When CoCp2 adsorbed on amorphous SiO2 with 4.1 Si-CH3 per nm² (molecularly adsorbed at 0.69 per nm²) is calculated with r2SCAN+rVV10 (remark: one small patch, and a learned potential made the glass), the min. nonbonded d(H···O), H in adsorbate, O in surface is 2.40 Å, the largest adsorption-induced change in Co-C bond length is -0.051 Å and the largest change in C-C bond length on adsorption is 0.026 Å.
When Ru(EtCp)2 adsorbed on hydroxylated α-Al2O3(0001), with 15.3 bridging OH per nm² (molecularly adsorbed at 0.73 per nm²) is calculated with r2SCAN+rVV10, the min. nonbonded d(H···O), H in adsorbate, O in surface is 2.11 Å and the largest adsorption-induced change in Ru-C bond length is 0.021 Å.